Computed values

In2Se2S in Cm was studied in rVV10, where its ΔE$_f$ equals -0.53 eV per atom. Fe$_3$Ga$_2$Al in P4/mmm, no. 123 was studied in BEEF-vdW, where its total magnetic moment per atom equals 0.37 μ_B/atom. RuRhPtAl$_3$ in Amm2, no. 38 ((001) in-plane biaxial strain of -3%) was studied in GGA-PBEsol, where its computed band gap equals 0.00 eV. Ca$_2$ScAuO$_6$ in Fm-3m, no. 225 was studied in HSE (remark: doubtful), where its effective mass of electrons equals 0.52 m_0. Within LDA, AlB$_3$Sb$_4$ in R3m, no. 160 is found to have a V/N of 20.0 Å³ per atom. Within HISS, In$_3$Ga$_2$N$_4$As in R3m, no. 160 is found to have a DOS near E$_F$ (about ±0.2 eV) of 0.048 states/eV per atom. LaPt$_2$Mg$_2$ in P4/mmm, no. 123 was studied in HSE, where its lowest ω$_{opt}$(Γ) (< 0 if imaginary) equals 60.91 cm-1. LaLuCo$_2$Si$_2$ in Imma, no. 74 was studied in HSE (remark: doubtful), where its computed band gap equals 0.30 eV. Within GGA-PBEsol, V$_3$Mo$_2$Pd in P4/mmm, no. 123 is found to have a ρλ figure of merit for basal-plane transport of 10.44 10⁻¹⁶ Ω m², a (ρλ)_c of 11.87 10⁻¹⁶ Ω m², a Poisson's ratio (Voigt–Reuss–Hill average) of 0.362, an aggregate compressional wave velocity V$_P$ of 5.978 km/s, a transverse elastic wave velocity in the polycrystal of 2.779 km/s and a Debye temperature Θ$_D$ from the average sound velocity of 386.1 K. Ba$_2$AlTaO$_6$ (barium aluminum tantalate) in Fm-3m, no. 225 (at p = 5 GPa) was studied in evGW0@PBEsol, where its computed lowest direct band-gap energy E$_{dir}$ equals 5.594 eV. Within HSE06+D3, LuSbCl6 in C2 is found to have a lowest ω$_{opt}$(Γ) (< 0 if imaginary) of 37.80 cm-1. Within GGA-PBEsol, BaSr$_3$O$_4$ in Pm-3m, no. 221 (remark: without LO-TO splitting) is found to have a maximum zone-center phonon frequency (no LO-TO splitting) of 291 cm-1. Ga3Al2Sb5 in I-4m2 was studied in GGA-PBEsol, where its lowest ω$_{opt}$(Γ) (< 0 if imaginary) equals 43.55 cm-1, its κ$_L$ perpendicular to c at 300 K equals 31.37 W/m·K and its lattice thermal conductivity (κ$_{xx}$ + κ$_{yy}$ + κ$_{zz}$)/3 at 300 K with one isotope per element equals 28.91 W/m·K. Within BEEF-vdW, Y$_2$Pt$_2$Au in Immm, no. 71 (remark: doubtful: the average over energy may be far from the value at the Fermi level itself, and can even change the other way) is found to have a DOS near E$_F$ (about ±0.2 eV) of 0.453 states/eV per atom. ZrSi$_3$C$_4$ in R3m, no. 160 was studied in rev-vdW-DF2, where its effective mass of electrons equals 0.57 m_0. Ba$_2$TaSnO$_6$ in P4/mmm, no. 123 was studied in MACE-MPA-0 (machine-learned potential), where its shear modulus (VRH average) equals 71.52 GPa, its Young's modulus E in the Hill approximation equals 173.1 GPa, its elastic constant C$_{11}$ equals 222.8 GPa, its elastic constant C$_{12}$ equals 56.96 GPa, its elastic constant C$_{13}$ equals 46.63 GPa and its elastic constant C$_{33}$ equals 161.2 GPa. TaRu$_5$Si$_4$ in P4/mmm, no. 123 was studied in WC, where its V/N equals 13.1 Å³ per atom. Within HSE, Na$_4$Ca$_4$AsP$_3$ in P-43m, no. 215 is found to have a computed band gap of 2.42 eV. Sr$_2$TlInCl$_2$Br$_4$ in Pm, no. 6 was studied in GGA-PBEsol, where its aggregate compressional wave velocity V$_P$ equals 2.207 km/s, its transverse elastic wave velocity in the polycrystal equals 1.180 km/s and its Debye temperature Θ$_D$ from the average sound velocity equals 122.4 K. Within r2SCAN+rVV10, rhombohedral Sn4SSeTe2 in R-3m is found to have a V/N of 28.4 Å³ per atom. Within r²SCAN, WRh$_2$Al in P4/mmm, no. 123 is found to have an orientationally averaged unscreened plasma frequency of 5.356 eV, an in-plane Drude plasma frequency of 5.392 eV, an intraband plasma frequency ω$_p$ (E ∥ c) of 5.282 eV, a mean ρ$_0$ × λ over crystal directions of 13.94 10⁻¹⁶ Ω m², a ρλ figure of merit for basal-plane transport of 13.47 10⁻¹⁶ Ω m² and a (ρλ)_c of 14.99 10⁻¹⁶ Ω m². Within r²SCAN, Ti$_2$ZrNi in P4/mmm, no. 123 is found to have a ρλ figure of merit for basal-plane transport of 11.58 10⁻¹⁶ Ω m² and a (ρλ)_c of 12.80 10⁻¹⁶ Ω m². Li$_2$TlPO$_4$ in I-42m, no. 121 was studied in HSEsol (remark: without LO-TO splitting), where its maximum zone-center phonon frequency (no LO-TO splitting) equals 1015 cm-1. Within MACE-MPA-0 (machine-learned potential), WCuNi2 in I-4m2 (remark: without LO-TO splitting) is found to have a maximum zone-center phonon frequency (no LO-TO splitting) of 231 cm-1.